Calculated properties

Si, Si_i-Sb_Si complex, charge 0, spin 1/2, about Cs symmetry, nucleus: Si with 4 Si at 2.35 to 2.41 Å, 3.21 Å from the atom with the most spin, mean of 2 alike
functional: PBEsol on HSE06 geometries
remark: the isotropic part lacks core polarization
isotropic part of the ²⁹Si hyperfine tensor: -75.8 MHz
²⁹Si anisotropic hyperfine parameter b (with A∥ = a + 2b): -1.74 MHz